DFT results

Compound; Space group; System; Theory; Remark; Result
α-cristobalite SiO₂(101) with a single-silanol density of 4.9 nm⁻²; -; "band of the O-H stretch of weakly hydrogen-bonded OH bonded to Si (the lower in wavenumber of 2 such; 2 modes per cell) at the reacting site before the step O-H* + SiMe3(OMe) → O-SiMe2(OMe)* + CH4, slab model with a cell area of 1.6 nm²"; rev-vdW-DF2; such values missed their lab check in r2SCAN+rVV10; harmonic wavenumber (intensity-weighted mean) 3539 cm-1
wurtzite gallium mononitride; -; Ga-site Li adjacent to Ga-site Fe (Li_Ga–Fe_Ga), charge -2, Cs symmetry, local vibrational mode: the 4th highest of 9, in a phonon gap; r2SCAN; its lab check passed, but had no case like this; "harmonic wavenumber 510 cm-1; harmonic wavenumber (¹⁵N in place of ¹⁴N at an N 2.02 Å from the defect's Li) 506 cm-1"
amorphous InGaZnO₄ surface model (OH coverage = 6.9 nm⁻²); -; "band of the Si-H stretch of SiH2 bonded to two O (the lower in wavenumber of 2 such; one mode per cell) at the reacting site after the step O-H* + O-SiH2(NHtBu)* → (O)2SiH2* + tBuNH2 (earlier: SiH2(NHtBu)2 binds at O-H and loses NHtBu as tBuNH2), slab model with a cell area of 1.2 nm²"; rev-vdW-DF2; "such values missed their lab check in r2SCAN+rVV10; one small patch, and a learned potential made the glass; the product may have lower forms"; harmonic wavenumber 2043 cm-1
amorphous HfO₂ surface model (OH coverage = 6.7 nm⁻²); -; "band of the bend of OH bonded to two Hf (the highest in wavenumber of 5 such; one mode per cell) at the reacting site after the step O-H* + O-HfCl3* → (O)2HfCl2* + HCl (earlier: HfCl4 binds at O-H and loses Cl as HCl), slab model with a cell area of 1.2 nm²"; rev-vdW-DF2; "such values missed their lab check in r2SCAN+rVV10; one small patch, and a learned potential made the glass; the product may have lower forms"; harmonic wavenumber 928 cm-1
4H-SiC; P63mc; B on Si's site next to Ga on Si's site, 4H polytype, charge 0, C1 symmetry, local vibrational mode: the 2nd highest of 2, mostly of atoms other than the defect's B, in a phonon gap; r2SCAN; its lab check passed, but had no case like this; "harmonic wavenumber 691 cm-1; harmonic wavenumber (¹⁰B in place of ¹¹B at the defect's B) 693 cm-1"
bare InP(110); -; "band of the rock of CH3 bonded to Si (the highest in wavenumber of 4 such; one mode per cell) at the reacting site after the step SiMe3(NMe2) → SiMe3* + NMe2*, 1.5 nm² cell"; rev-vdW-DF2; the product may have lower forms; harmonic wavenumber 862 cm-1
CuAu-I ordered GaInAs₂; P4̄m2, #115; H in an interstitial position adjacent to Ga-site Be (Hᵢ–Be_Ga), In and Ga in alternate (001) planes (the real alloy is mostly random), charge 0, Cs symmetry, local vibrational mode: the highest of 6, mainly a stretch of As-H; RPBE at r²SCAN's lattice; the cell may be too small; harmonic wavenumber (64-site cell, one k-point) 1924 cm-1
(0001) surface of β-Si₃N₄ bearing 6.0 OH and 6.0 NH per square nanometer; -; band of the O-H stretch of hydrogen-bonded OH bonded to Si (2 modes per cell) at the reacting site before the step O-H* + SiMe3(NMe2) → O-SiMe3* + HNMe2, slab model with a cell area of 1.5 nm²; rev-vdW-DF2; such values missed their lab check in r2SCAN+rVV10; harmonic wavenumber (intensity-weighted mean) 3446 cm-1
otherwise H-terminated Si(110); -; band of the Ge-Si stretch of SiH3 bonded to Ge (one mode per cell) at the reacting site before the step SiH3* → SiH* + H2(g) (at two bonded surface atoms (Ge-SiH3 and Ge-H)), slab model with a cell area of 1.3 nm²; r²SCAN+rVV10; -; "harmonic wavenumber 342 cm-1; harmonic wavenumber with D in place of H 330 cm-1"
clean hexagonal La₂O₃(0001); -; band of the symmetric C-H stretch of CH3 bonded to N (one mode per cell) at the reacting site after the step SiMe3(NMe2) → SiMe3* + NMe2*, slab model with a cell area of 1.2 nm²; r²SCAN+rVV10; "such values missed their lab check in r2SCAN+rVV10; the product may have lower forms"; "harmonic wavenumber 2907 cm-1; anharmonic wavenumber (Morse estimate) 2773 cm-1; harmonic wavenumber with D in place of H 2093 cm-1"
hydroxylated (0001) surface of α-Al₂O₃ at a bridging OH coverage of 15.3 nm⁻²; -; "band of the bend of OH bonded to two Al and Ru (the higher in wavenumber of 2 such; one mode per cell) at the reacting site after the step Ru(chd)(CO)3 → Ru(chd)(CO)2* + CO (chd = 1,3-cyclohexadiene), slab model with a cell area of 1.4 nm²"; PBEsol; "such values missed their lab check in r2SCAN+rVV10; the product may have lower forms"; harmonic wavenumber 1104 cm-1
bare Ru(0001); -; "band of the in-plane vibration of H bonded to three Ru (the higher in wavenumber of 2 such; one mode per cell) at the reacting site after the step SiHMe3 → SiMe3* + H*, 1.0 nm² cell"; rev-vdW-DF2; "such values missed their lab check in r2SCAN+rVV10; the product may have lower forms"; harmonic wavenumber 823 cm-1
clean Si₀.₇₅Ge₀.₂₅(001)-(2×1) surface; -; "band of the Si-P stretch of PH2 bonded to Si (mixed with the motion of the slab's own bonds; one mode per cell) at the reacting site after the step PH3(g) → PH2* + H* (at the two atoms of one dimer (bare Si and bare Si)), slab model with a cell area of 2.4 nm²"; PBEsol; the product may have lower forms; harmonic wavenumber 453 cm-1
Ir(111), with a quarter layer of O in fcc hollows (2×2); -; "band of the bend of CH bonded to two C and Ir (mixed with the C-C stretch of CH bonded to two C and Ir; the highest in wavenumber of 6 such; one mode per cell) at the reacting site after the step RuCp2 → Ru(C5H5)* + C5H5*, slab model with a cell area of 1.0 nm²"; rev-vdW-DF2; "such values missed their lab check in r2SCAN+rVV10; the product may have lower forms"; harmonic wavenumber 1334 cm-1